Computed values

crystal, space group, case, functional, remark, specific surface energy [J/m²]
GaO₆TlZn₃ (101̄1), R3m, -, r²SCAN, may be polar, 0.93
FeSi-type SbZr (100), -, -, r²SCAN, -, 1.08
B20 SiTc (211), -, -, r²SCAN, -, 2.65
AsS₃Tl₃ (111̄), Cm, -, r2SCAN+rVV10, perhaps lowered by a distortion, 0.23
Hf3SnO8, P2, (10-1) surface, r2SCAN+rVV10, -, 2.40
Al₆Mn₆Tm (010), Imm2, -, r²SCAN, -, 1.60
GePbS₂ (110), Pmc2₁, -, r2SCAN+rVV10, -, 0.44
O₆ScY₃ (213̄1), R3̄, -, r²SCAN, -, 1.38
Ga₂Mn (210), P4/mmm, -, r²SCAN, perhaps lowered by a distortion, 1.12
PtSi₂Zr₂ (001), C2/m, -, r²SCAN, -, 1.90
SrZr2O5, Cmcm, (041) surface, r²SCAN, -, 1.05
perovskite CaO₃Ru (010), -, -, r²SCAN, -, 1.41